GeP$_2$S$_6$ (space group R3, rhombohedral)
functional: r²SCAN+rVV10
dE_g/dP: 27.9 meV/GPa
computed hydrostatic deformation potential of the gap (dE_g/dlnV): -0.66 eV
computed a$_V$ (lowest direct gap): 0.02 eV
bulk modulus: 23.6 GPa

lanthanum oxide iodide (space group P4/nmm, tetragonal)
functional: r²SCAN+rVV10
dE_g/dP: -77.0 meV/GPa
computed hydrostatic deformation potential of the gap (dE_g/dlnV): 1.83 eV
computed a$_V$ (lowest direct gap): 1.83 eV
bulk modulus: 23.8 GPa